Simulation summary

When a Si atom (bonded to 3 Si at 2.33 to 2.40 Å; 0.0 Å from the defect's centre; 1.1 Å into the Si from the interface) at a Si dangling bond (backed by three Si, a model of the Pb1 centre) (charge 0; spin moment 1 μB; 1.1 Å into the Si from the interface) in a stack of SiO₂ on (001) silicon (model 2) is calculated with HSE06 hybrid DFT (remark: one small model of the interface), the ground-state IAO charge of Si is -0.10 e. We ran optB88-vdW//rev-vdW-DF2 on the surface reaction CHNH_ads → HCN_ads + H_ads on single-crystal Ru(0001) (remark: the same calculation in rev-vdW-DF2 missed its lab check) and found that its activation barrier relative to the adsorbed reactant is 1.30 eV. We ran transition-state theory on optB88-vdW//r2SCAN+rVV10 on the reaction O-H* + HBpin → O-B(pin)* + H2 (HBpin = pinacolborane) on a-Al₂O₃ (7.2 OH/nm²) (1.11 nm² cell, gas at 10 Pa) (remark: r2SCAN+rVV10 missed its lab check on sticking probabilities; a higher saddle may lie on the way; includes a surface proton's move; one patch of a glass that a learned potential made; other bonds change too; the slab has a lower form) and found that its log10 of the site-normalised net rate (s⁻¹) at 150 °C, parallel reactions not considered is 3.7, its log10 of the site-normalised net rate (s⁻¹) at 250 °C, parallel reactions not considered is 3.0, its log10 of the site-normalised net rate (s⁻¹) at 350 °C, parallel reactions not considered is 2.3 and its log10 of the site-normalised net rate (s⁻¹) at 450 °C, parallel reactions not considered is 1.8. We ran r2SCAN with HSE06 band edges on a substitutional Ru impurity at the Hf site in ferroelectric orthorhombic hafnia (remark: a charge may not be stable; the carriers may be the host's own) and found that its most positive stable charge is 4 e. We ran PBEsol on rescaled r2SCAN geometries on the B interstitial in copper dialuminide (CuAl₂) (I4/mcm) (most stable site, B next to 5 Al and 2 Cu, B taken from B2H6 with release of H2) (remark: not checked against measurements) and found that its E_sol (no ZPE) is 1.20 eV and its E_sol incl. r2SCAN ZPE is 0.86 eV. When the reaction [C4H9S]* + WCl5 → Cl* + [C4H9S]WCl4 at a full inhibitor layer of butanethiol (bound by BuSH → C4H9S* + ½ H2; 5.6 per nm²) on bare (100) face of TiN (1.78 nm² cell, gas at 10 Pa) is calculated with transition-state theory on optB88-vdW//r2SCAN+rVV10 (remark: not checked against measurements; from a constrained structure, not a true saddle; in the adsorbed product the ligand only bridges to the surface; other bonds change too; the reference layer relaxed to a lower form; the top may be a constrained point on the way into the layer; with estimated vibrations), the log10 of the site-normalised net rate (s⁻¹) at 250 °C, parallel reactions not considered is -22.1, the log10 of the site-normalised net rate (s⁻¹) at 400 °C, parallel reactions not considered is -17.4 and the log10 of the site-normalised net rate (s⁻¹) at 550 °C, parallel reactions not considered is -14.4. We ran r2SCAN+rVV10 on the reaction HBr(g) → HBr(surface, split or whole) on initially bare Si(100), with buckled dimers (p(2×2)), after adsorbing 3.4 HBr per nm² (1.18 nm² cell) (remark: this method missed its lab check on metals) and found that its mean energy change of the reaction on going from zero to this coverage is -3.07 eV and its mean reaction energy between 1.7 nm⁻² and this coverage is -3.12 eV. We ran LAK on r2SCAN geometries on an H atom (neighbours Ga at 1.60 Å (which has 3 O), In at 2.18 Å (4 O); nearest O at 2.56 and 2.65 Å) at an O vacancy holding one H (charge +1; as H on metal; the missing O was bonded to 2 In and 1 Ga; nearest metals Ga at 1.8 Å, In at 2.2 Å, In at 2.4 Å, Ga at 3.4 Å and Zn at 3.5 Å) in amorphous In-Ga-Zn oxide (In:Ga:Zn = 3:1:2) (remark: such values missed their lab check, which had only other elements; a learned potential made the glass) and found that its ²H quadrupole coupling constant C_Q is 0.076 MHz and its asymmetry parameter of the nuclear quadrupole interaction is 0.23. When the band of the antisymmetric Si-O stretch of O bonded to two Si (the highest in wavenumber of 3 such; one mode per cell) on trimethylsilylated amorphous SiO₂ (2.1 OSiMe3 nm⁻², 2.1 OH nm⁻²) (1.5 nm² cell) is calculated with r2SCAN+rVV10 (remark: one small patch, and a learned potential made the glass), the mean bond distance of the stretching bonds is 1.615 Å and the longitudinal Cartesian force constant between the bonded atoms is 27.3 eV/Å². When an In atom (bonded to 5 O; 3.14 Å from the defect) at an O vacancy holding one H (charge +1; as H on metal; the missing O was bonded to 3 In; nearest metals In at 2.1 Å, In at 2.3 Å, In at 2.5 Å, In at 3.1 Å and In at 3.2 Å) in amorphous ternary oxide containing indium and zinc in a mole ratio of 5 to 1 is calculated with r2SCAN meta-GGA (remark: not checked against measurements; a learned potential made the glass; without the cell's charged background, about 0.2 eV higher per unit of positive charge; with the core hole its sign may differ), the In 1s binding energy shift in the initial-state approximation, relative to the In mean in the pristine film is 0.08 eV and the In 1s binding energy shift in the initial-state approximation, relative to the same atom without the defect is 0.06 eV. We ran HISS on an O vacancy filled by one H in amorphous In-Ga-Zn oxide, In:Ga:Zn atomic ratio 3:1:1 (mean over sites, Fermi level at the conduction band minimum, against ½O2 and ½H2) (remark: a learned potential made the glass; not checked against measurements) and found that its defect formation energy E^f[X^q] for q = +1 is 3.26 eV. When SiH₃N(CH₃)₂(ads) on TiSi(210) (Si-term., b < c < a) is calculated with r2SCAN+rVV10//rev-vdW-DF2 (remark: the same calculation in rev-vdW-DF2 missed its lab check on binding energies), the Gibbs free energy change on adsorption (harmonic) at 200 °C and 10 Pa is -0.26 eV, the Gibbs free energy change on adsorption (harmonic) at 300 °C and 10 Pa is 0.04 eV and the Gibbs free energy change on adsorption (harmonic) at 400 °C and 10 Pa is 0.33 eV.